Computed values

We ran PET-OMat-S (machine-learned potential) on Ag3CuSn2 (space group Immm) and found that its cell volume per atom is 20.0 Å3/atom.
When the Te_S defect (next to 1 Sn and 2 Zr) in ZrSnS4 (space group P2/m) (1-in-16 replacement) is calculated with PBE+D3(BJ), the lattice parameter a is 5.796 Å, the lattice parameter b is 3.667 Å, the cell length c is 6.435 Å, the mean dopant-site bond length (CN = 3) is 2.935 Å and the relative variation of the volume per atom is 2.489 %.
When the Se_S^0 defect in TiSnSSe3 (space group P3m1) (24-atom supercell) is calculated with PBE0, the calculated width of the largest electronic gap close to E_F is 1.306 eV and the calculated highest occupied to lowest unoccupied eigenvalue gap is 1.306 eV.
When a freestanding sheet of PbSnO2 (space group P4mm) (number of layers: 2) is calculated with DFT-LDA, the energy of cleavage is 0.60 J/m².
We ran DFT (r2SCAN) on the Va_Bi^0 defect in yttrium platinum bismuth (space group F-43m) (24-atom supercell) and found that its mean outward relaxation of the nearest neighbours around the defect is 0.098 Å and its greatest distance moved by any host atom is 0.098 Å.
We ran hybrid DFT (HSE06) on the (11-20) surface of Cd3SeTe2 (space group P3m1) (8.9 Å thick film) and found that its calculated lowest direct bandgap is 2.274 eV.
When the (010) surface of Mg2ZnO3 (space group Immm) (8.6 Å thick film) is calculated with DFT (PBE), the E_surf is 0.78 J/m².
We ran DFT-LDA on the Va_Ca^0 defect in sodalite-type C4A3 (46-atom supercell, referenced to the pure elements) (remark: doubtful: it includes the strain energy of another functional's geometry) and found that its E_f is 10.14 eV.